{"compound": "CrTe2I", "space_group": "C2/m", "system": "sheet, 2 layers", "method": "rVV10", "cleavage energy [J/m²]": 0.39}
{"compound": "Na₂MnBr₂Cl₂", "space_group": "Pmm2", "method": "PBEsol", "transverse speed of sound in a polycrystal [km/s]": 1.860, "elastic Debye temperature [K]": 207.2}
{"compound": "Pb2Cl5F", "space_group": "I4mm", "method": "PBEsol", "hole mass (harmonic mean over directions) [m_e]": 1.233, "highest zone-centre vibration of the computed cell [cm⁻¹]": 352.0}
{"compound": "La₃NbO₇", "space_group": "Cmcm", "system": "Ce_La (4-fold site), 1-in-12 replacement", "method": "PBEsol", "remark": "doubtful: the moment doesn't fit the electron count, so bands are partly filled on this k-mesh", "net spin moment of the cell [μB]": 0.823, "largest spin moment on one atom [μB]": 0.716}